Simulation summary

When TiNb2Si2 (P4/mbm, no. 127) is calculated with HSE06 hybrid DFT, the D(E) averaged from about 0.2 eV below to about 0.2 eV above EF is 0.202 states/eV per atom. We ran PET-OMat-S (machine-learned potential) on HfSc5Ru4Ga2 (I4/mmm) and found that its polycrystalline transverse sound velocity is 2.874 km/s and its θD^el is 367.4 K. We ran SevenNet-l3i5 (machine-learned potential) on Al6TeSe5 (C2/m, no. 12) and found that its cell volume per atom is 21 Å^3/atom. When Tl2Se3 (C2/c, no. 15) is calculated with r2SCAN meta-GGA, the enthalpy of formation is -0.1 eV atom⁻¹. When VMo5 (Cmmm, no. 65) is calculated with GGA-PBEsol, the cell volume per atom is 15 Å^3/atom. We ran DFT-LDA on Na4Ag2PSb (Amm2, no. 38) (remark: doubtful) and found that its conduction-band effective mass is 0.27 m₀. When NaCl-type BaTe is calculated with GGA-PBEsol, the G_VRH is 17.80 GPa, the E_Hill is 45.07 GPa, the elastic constant C11 is 78.52 GPa, the elastic constant C12 is 8.97 GPa, the elastic constant C44 is 10.96 GPa and the maximum phonon frequency at Γ (simulation cell) is 103.1 1/cm. We ran PBEsol+DMFT on CsRbV2P4 (F-43m, no. 216) and found that its maximum PM-phase persistent d-shell moment is 0.223 μ_B, its largest instantaneous d-shell magnetic moment is 1.825 μ_B and its quasiparticle mass enhancement 1/Z is 1.236. We ran r2SCAN meta-GGA on Pd5CdP (P4/mmm, no. 123) and found that its D(E) averaged from about 0.2 eV below to about 0.2 eV above EF is 0.315 states/eV per atom. When In2Al2P3Sb (R3m) is calculated with HSE06 hybrid DFT, the conduction-band effective mass is 0.13 m₀. We ran DFT-LDA on Rb2LiIrI6 (P-3m1, no. 164) (remark: doubtful: it includes the strain energy of another functional's geometry) and found that its enthalpy of formation is -1.2 eV atom⁻¹. When Zn3SiAl (P63mc, no. 186) is calculated with PET-OMat-S (machine-learned potential) (remark: doubtful: it relaxed to a cell whose proportions differ from the given one's by over 8%), the enthalpy of formation is 0.1 eV atom⁻¹.